Calculated properties

We ran r2SCAN+U on potassium cobalt fluoride (KCoF3) [Pm-3m, no. 221] and found that its largest altermagnetic band splitting is 0.06 eV, its average altermagnetic (AM) splitting of opposite-spin bands is 0.010 eV and its stabilization energy of the best altermagnetic state over the best non-altermagnetic state is 13.4 meV per magnetic atom.
We ran r2SCAN+U+rVV10 on Co2IBr2Cl [P2221] and found that its largest altermagnetic band splitting is 0.24 eV, its average altermagnetic (AM) splitting of opposite-spin bands is 0.044 eV and its stabilization energy of the best altermagnetic state over the best non-altermagnetic state is 5.5 meV per magnetic atom.
When MnLi2S2 [I212121, no. 24] is calculated with r2SCAN, the largest altermagnetic band splitting is 0.18 eV, the average altermagnetic (AM) splitting of opposite-spin bands is 0.043 eV and the stabilization energy of the best altermagnetic state over the best non-altermagnetic state is 24.2 meV per magnetic atom.
When Co2BeRb2Se4 [P42/nnm, no. 134] is calculated with r2SCAN, the largest altermagnetic band splitting is 0.47 eV, the average altermagnetic (AM) splitting of opposite-spin bands is 0.079 eV and the stabilization energy of the best altermagnetic state over the best non-altermagnetic state is 0.3 meV per magnetic atom.
When RuCuKF7 [C2/c, no. 15] is calculated with r2SCAN, the largest altermagnetic band splitting is 0.34 eV, the average altermagnetic (AM) splitting of opposite-spin bands is 0.062 eV and the stabilization energy of the best altermagnetic state over the best non-altermagnetic state is 1.5 meV per magnetic atom.
We ran r2SCAN on RuErSr2O6 double perovskite and found that its largest altermagnetic band splitting is 0.10 eV, its average altermagnetic (AM) splitting of opposite-spin bands is 0.013 eV and its stabilization energy of the best altermagnetic state over the best non-altermagnetic state is 0.4 meV per magnetic atom.
We ran r2SCAN+U on ZnFe3O2(PO4)2 [C2] and found that its largest altermagnetic band splitting is 0.51 eV, its average altermagnetic (AM) splitting of opposite-spin bands is 0.187 eV and its stabilization energy of the best altermagnetic state over the best non-altermagnetic state is 10.7 meV per magnetic atom.
When sodium ferrite (NaFeO2) [I-42d, no. 122] is calculated with r2SCAN, the largest altermagnetic band splitting is 0.10 eV and the stabilization energy of the best altermagnetic state over the best non-altermagnetic state is 89.9 meV per magnetic atom.
When orthorhombic perovskite CrCaO3 is calculated with r2SCAN+U, the largest altermagnetic band splitting is 0.14 eV, the average altermagnetic (AM) splitting of opposite-spin bands is 0.012 eV and the stabilization energy of the best altermagnetic state over the best non-altermagnetic state is 0.0 meV per magnetic atom.
When Ru2RbO5F [I-4m2, no. 119] is calculated with r2SCAN, the largest altermagnetic band splitting is 0.28 eV, the average altermagnetic (AM) splitting of opposite-spin bands is 0.055 eV and the stabilization energy of the best altermagnetic state over the best non-altermagnetic state is 24.0 meV per magnetic atom.
We ran r2SCAN on Ni3Se2S [Cmcm, no. 63] and found that its largest altermagnetic band splitting is 0.91 eV, its average altermagnetic (AM) splitting of opposite-spin bands is 0.198 eV and its stabilization energy of the best altermagnetic state over the best non-altermagnetic state is 72.2 meV per magnetic atom.
We ran r2SCAN+U on bismuth chromite (BiCrO3) [R3c, no. 161] and found that its largest altermagnetic band splitting is 0.26 eV, its average altermagnetic (AM) splitting of opposite-spin bands is 0.046 eV and its stabilization energy of the best altermagnetic state over the best non-altermagnetic state is 3.9 meV per magnetic atom.
When W2CsCl7 [P42/mmc, no. 131] is calculated with r2SCAN+U+rVV10, the largest altermagnetic band splitting is 0.38 eV, the average altermagnetic (AM) splitting of opposite-spin bands is 0.042 eV and the stabilization energy of the best altermagnetic state over the best non-altermagnetic state is 14.3 meV per magnetic atom.
When CuLiF4 [I41md, no. 109] is calculated with r2SCAN, the largest altermagnetic band splitting is 0.28 eV, the average altermagnetic (AM) splitting of opposite-spin bands is 0.036 eV and the stabilization energy of the best altermagnetic state over the best non-altermagnetic state is 9.4 meV per magnetic atom.
We ran r2SCAN on cobalt hydroxyphosphate (Co2(PO4)(OH)) [Cc, no. 9] and found that its largest altermagnetic band splitting is 0.44 eV, its average altermagnetic (AM) splitting of opposite-spin bands is 0.075 eV and its stabilization energy of the best altermagnetic state over the best non-altermagnetic state is 12.3 meV per magnetic atom.
We ran r2SCAN+U on sodium manganese trichloride (NaMnCl3) [I-4, no. 82] and found that its largest altermagnetic band splitting is 0.36 eV, its average altermagnetic (AM) splitting of opposite-spin bands is 0.067 eV and its stabilization energy of the best altermagnetic state over the best non-altermagnetic state is 1.3 meV per magnetic atom.